HSE06 + Boltzmann transport with a constant mean free path predicts that Pd7Se2 [P2_1/c] (r2SCAN structure, axes b < a < c) (remark: the same calculation in r2SCAN missed its lab check; the mean Hall coefficient's sign depends on the scattering that is assumed) has an ordinary weak-field Hall coefficient at 295 K (negative if electron-like) (averaged over directions) of -0.267 ×10⁻¹⁰ m³/C.

r2SCAN + Boltzmann transport with a constant mean free path predicts that BaGa2H2 [P-3m1] (r2SCAN structure) (remark: this method missed its lab check; its Fermi surface is small, so slight doping could change this greatly; the mean Hall coefficient's sign depends on the scattering that is assumed; the bands' parts of the mean Hall coefficient nearly cancel, so unequal scattering could change even its sign) has an ordinary weak-field Hall coefficient at 295 K (negative if electron-like) (field along a) of -133 ×10⁻¹⁰ m³/C, an ordinary weak-field Hall coefficient at 295 K (negative if electron-like) (field along c) of 84.3 ×10⁻¹⁰ m³/C and an ordinary weak-field Hall coefficient at 295 K (negative if electron-like) (averaged over directions) of -60.7 ×10⁻¹⁰ m³/C.

LAK + Boltzmann transport with a constant relaxation time predicts that HfRhGe [Pnma] (r2SCAN structure, axes b < a < c) (remark: the same calculation in r2SCAN missed its lab check on Hall coefficients for a constant mean free path) has an ordinary weak-field Hall coefficient at 295 K (negative if electron-like) (field along a) of -0.224 ×10⁻¹⁰ m³/C, an ordinary weak-field Hall coefficient at 295 K (negative if electron-like) (field along b) of 2.47 ×10⁻¹⁰ m³/C, an ordinary weak-field Hall coefficient at 295 K (negative if electron-like) (field along c) of 1.94 ×10⁻¹⁰ m³/C and an ordinary weak-field Hall coefficient at 295 K (negative if electron-like) (averaged over directions) of 1.39 ×10⁻¹⁰ m³/C.

PBEsol + Boltzmann transport with a constant relaxation time predicts that Ti2Rh [I4/mmm] (r2SCAN structure) (remark: the same calculation in r2SCAN missed its lab check on Hall coefficients for a constant mean free path) has an ordinary weak-field Hall coefficient at 295 K (negative if electron-like) (field along a) of -0.322 ×10⁻¹⁰ m³/C, an ordinary weak-field Hall coefficient at 295 K (negative if electron-like) (field along c) of 4.22 ×10⁻¹⁰ m³/C and an ordinary weak-field Hall coefficient at 295 K (negative if electron-like) (averaged over directions) of 1.19 ×10⁻¹⁰ m³/C.